{"compound": "YRuSiO6", "space_group": "P-31c", "method": "r²SCAN", "maximum on-site magnetic moment [μ_B]": 1.55, "saturation magnetisation μ_0M_s [T]": 0.00, "energy of the lowest non-ferromagnetic order relative to the ferromagnetic state [meV per magnetic atom]": -25}
{"compound": "AgMg2(PO4)2", "space_group": "P21/c", "method": "r²SCAN", "remark": "the magnetic order is undecided", "maximum on-site magnetic moment [μ_B]": 0.50, "saturation magnetisation μ_0M_s [T]": 0.08, "energy of the lowest non-ferromagnetic order relative to the ferromagnetic state [meV per magnetic atom]": 0.0}
{"compound": "In2V2Te5", "space_group": "P63/mmc", "method": "r2SCAN+rVV10", "maximum on-site magnetic moment [μ_B]": 2.53, "saturation magnetisation μ_0M_s [T]": 0.00, "energy of the lowest non-ferromagnetic order relative to the ferromagnetic state [meV per magnetic atom]": -83}
{"compound": "LaNbV2Se5", "space_group": "P1", "method": "r2SCAN+rVV10", "maximum on-site magnetic moment [μ_B]": 2.25, "saturation magnetisation μ_0M_s [T]": 0.04, "Fermi-level spin polarization magnitude [%]": 66}
{"compound": "Co2BPSe6", "space_group": "P42nm", "method": "r2SCAN+rVV10", "maximum on-site magnetic moment [μ_B]": 2.11, "saturation magnetisation μ_0M_s [T]": 0.00, "energy of the lowest non-ferromagnetic order relative to the ferromagnetic state [meV per magnetic atom]": -178}
{"compound": "TiCrGe", "space_group": "P-62m", "method": "r²SCAN", "maximum on-site magnetic moment [μ_B]": 2.46, "saturation magnetisation μ_0M_s [T]": 0.45, "Fermi-level spin polarization magnitude [%]": 6, "energy of the lowest non-ferromagnetic order relative to the ferromagnetic state [meV per magnetic atom]": 145.6}
{"compound": "Co2TiIn", "space_group": "Pmma", "method": "r²SCAN", "remark": "the magnetic order is undecided", "maximum on-site magnetic moment [μ_B]": 1.81, "saturation magnetisation μ_0M_s [T]": 0.44, "Fermi-level spin polarization magnitude [%]": 34, "energy of the lowest non-ferromagnetic order relative to the ferromagnetic state [meV per magnetic atom]": 2}
{"compound": "Ni2GeS4", "space_group": "Pnma", "method": "r2SCAN+rVV10", "maximum on-site magnetic moment [μ_B]": 1.37, "saturation magnetisation μ_0M_s [T]": 0.00, "energy of the lowest non-ferromagnetic order relative to the ferromagnetic state [meV per magnetic atom]": -68.2}
{"compound": "MnHf3Mo8O32", "space_group": "R-3m", "method": "r2SCAN+U", "remark": "the magnetic order is undecided", "maximum on-site magnetic moment [μ_B]": 2.48, "saturation magnetisation μ_0M_s [T]": 0.03, "energy of the lowest non-ferromagnetic order relative to the ferromagnetic state [meV per magnetic atom]": 0.0}
{"compound": "Li13Mn17O40", "space_group": "P-1", "method": "r2SCAN+U", "remark": "the magnetic order is undecided", "maximum on-site magnetic moment [μ_B]": 3.32, "saturation magnetisation μ_0M_s [T]": 0.66, "energy of the lowest non-ferromagnetic order relative to the ferromagnetic state [meV per magnetic atom]": -1}
{"compound": "Nb3Cr2In", "space_group": "P-1", "method": "r²SCAN", "maximum on-site magnetic moment [μ_B]": 2.50, "saturation magnetisation μ_0M_s [T]": 0.00, "Fermi-level spin polarization magnitude [%]": 0.00}
{"compound": "CrMn4C3", "space_group": "Cmcm", "method": "r²SCAN", "maximum on-site magnetic moment [μ_B]": 2.74, "saturation magnetisation μ_0M_s [T]": 1.59, "Fermi-level spin polarization magnitude [%]": 28, "energy of the lowest non-ferromagnetic order relative to the ferromagnetic state [meV per magnetic atom]": 5}
{"compound": "Mn3RuSi", "space_group": "P4/nmm", "method": "r²SCAN", "remark": "the magnetic order is undecided", "maximum on-site magnetic moment [μ_B]": 3.83, "saturation magnetisation μ_0M_s [T]": 0.04, "Fermi-level spin polarization magnitude [%]": 37, "energy of the lowest non-ferromagnetic order relative to the ferromagnetic state [meV per magnetic atom]": -288}
{"compound": "Hf2Fe2BeSiH2", "space_group": "C2/m", "method": "GGA-PBEsol", "remark": "the magnetic order is undecided", "maximum on-site magnetic moment [μ_B]": 0.83, "saturation magnetisation μ_0M_s [T]": 0.27, "Fermi-level spin polarization magnitude [%]": 13, "energy of the lowest non-ferromagnetic order relative to the ferromagnetic state [meV per magnetic atom]": 1}
{"compound": "Li2MgTc2O6", "space_group": "P21", "method": "r²SCAN", "maximum on-site magnetic moment [μ_B]": 1.30, "saturation magnetisation μ_0M_s [T]": 0.00}
{"compound": "MnAu6Zn", "space_group": "C2/m", "method": "r²SCAN", "remark": "the magnetic order is undecided", "maximum on-site magnetic moment [μ_B]": 4.27, "saturation magnetisation μ_0M_s [T]": 0.38, "Fermi-level spin polarization magnitude [%]": 3, "energy of the lowest non-ferromagnetic order relative to the ferromagnetic state [meV per magnetic atom]": 1}
{"compound": "tetragonal CoSe", "space_group": "P4/nmm", "method": "r²SCAN", "maximum on-site magnetic moment [μ_B]": 1.66, "saturation magnetisation μ_0M_s [T]": 0.00, "Fermi-level spin polarization magnitude [%]": 0.00, "energy of the lowest non-ferromagnetic order relative to the ferromagnetic state [meV per magnetic atom]": -58}
{"compound": "Mn2C", "space_group": "Pnnm", "method": "GGA-PBEsol", "maximum on-site magnetic moment [μ_B]": 0.87, "saturation magnetisation μ_0M_s [T]": 0.00, "Fermi-level spin polarization magnitude [%]": 0.00, "energy of the lowest non-ferromagnetic order relative to the ferromagnetic state [meV per magnetic atom]": -6}
{"compound": "In2W2O5", "space_group": "P21/c", "method": "r²SCAN", "remark": "the magnetic order is undecided", "maximum on-site magnetic moment [μ_B]": 0.08, "saturation magnetisation μ_0M_s [T]": 0.01, "Fermi-level spin polarization magnitude [%]": 18}
{"compound": "LiFeCo2", "space_group": "P4/mmm", "method": "r²SCAN", "maximum on-site magnetic moment [μ_B]": 2.93, "saturation magnetisation μ_0M_s [T]": 1.60, "Fermi-level spin polarization magnitude [%]": 61, "energy of the lowest non-ferromagnetic order relative to the ferromagnetic state [meV per magnetic atom]": 112}
{"compound": "ErNi2ScO5", "space_group": "P-1", "method": "r2SCAN+U", "remark": "4f moments left out", "maximum on-site magnetic moment [μ_B]": 1.68, "energy of the lowest non-ferromagnetic order relative to the ferromagnetic state [meV per magnetic atom]": -46}
{"compound": "Ba3YN3", "space_group": "P63/mmc", "method": "r²SCAN", "remark": "the magnetic order is undecided", "maximum on-site magnetic moment [μ_B]": 0.21, "saturation magnetisation μ_0M_s [T]": 0.00, "Fermi-level spin polarization magnitude [%]": 0.00, "energy of the lowest non-ferromagnetic order relative to the ferromagnetic state [meV per magnetic atom]": -6}
{"compound": "V3In2Sn5", "space_group": "C2/m", "method": "r²SCAN", "maximum on-site magnetic moment [μ_B]": 2.13, "saturation magnetisation μ_0M_s [T]": 0.00, "Fermi-level spin polarization magnitude [%]": 0.00, "energy of the lowest non-ferromagnetic order relative to the ferromagnetic state [meV per magnetic atom]": -218}
{"compound": "Co2GaGe", "space_group": "P-6m2", "method": "r²SCAN", "maximum on-site magnetic moment [μ_B]": 1.14, "saturation magnetisation μ_0M_s [T]": 0.00, "Fermi-level spin polarization magnitude [%]": 0.00, "energy of the lowest non-ferromagnetic order relative to the ferromagnetic state [meV per magnetic atom]": -63}
{"compound": "Sr2Cu2IrO5", "space_group": "C2/c", "method": "r²SCAN", "maximum on-site magnetic moment [μ_B]": 0.68, "saturation magnetisation μ_0M_s [T]": 0.01, "Fermi-level spin polarization magnitude [%]": 33, "energy of the lowest non-ferromagnetic order relative to the ferromagnetic state [meV per magnetic atom]": -25}
{"compound": "Ni3CoV4Te8", "space_group": "Pm", "method": "r2SCAN+rVV10", "remark": "the magnetic order is undecided", "maximum on-site magnetic moment [μ_B]": 1.57, "saturation magnetisation μ_0M_s [T]": 0.00, "Fermi-level spin polarization magnitude [%]": 0.00}
{"compound": "PrMn2GeSi", "space_group": "I4mm", "method": "r²SCAN", "remark": "4f moments left out", "maximum on-site magnetic moment [μ_B]": 3.58, "saturation magnetisation μ_0M_s [T]": 0.00, "Fermi-level spin polarization magnitude [%]": 0.00, "energy of the lowest non-ferromagnetic order relative to the ferromagnetic state [meV per magnetic atom]": -86}
{"compound": "manganese tetraborate", "space_group": "Pmn21", "method": "r2SCAN+U", "maximum on-site magnetic moment [μ_B]": 4.21, "saturation magnetisation μ_0M_s [T]": 0.00, "energy of the lowest non-ferromagnetic order relative to the ferromagnetic state [meV per magnetic atom]": -1}
{"compound": "Fe3CuAl6", "space_group": "P4/mmm", "method": "r²SCAN", "maximum on-site magnetic moment [μ_B]": 0.99, "saturation magnetisation μ_0M_s [T]": 0.00, "Fermi-level spin polarization magnitude [%]": 0.00, "energy of the lowest non-ferromagnetic order relative to the ferromagnetic state [meV per magnetic atom]": -24}
{"compound": "Mn2GeTaSe6", "space_group": "P3m1", "method": "r2SCAN+rVV10", "remark": "the magnetic order is undecided", "maximum on-site magnetic moment [μ_B]": 4.19, "saturation magnetisation μ_0M_s [T]": 0.02, "Fermi-level spin polarization magnitude [%]": 11, "energy of the lowest non-ferromagnetic order relative to the ferromagnetic state [meV per magnetic atom]": -146}
{"compound": "ScV2Ge", "space_group": "P4/mmm", "method": "r²SCAN", "maximum on-site magnetic moment [μ_B]": 1.95, "saturation magnetisation μ_0M_s [T]": 0.00, "Fermi-level spin polarization magnitude [%]": 0.00, "energy of the lowest non-ferromagnetic order relative to the ferromagnetic state [meV per magnetic atom]": -201}
{"compound": "SnMoO4", "space_group": "I41md", "method": "r2SCAN+U", "maximum on-site magnetic moment [μ_B]": 1.17, "saturation magnetisation μ_0M_s [T]": 0.33, "energy of the lowest non-ferromagnetic order relative to the ferromagnetic state [meV per magnetic atom]": 12}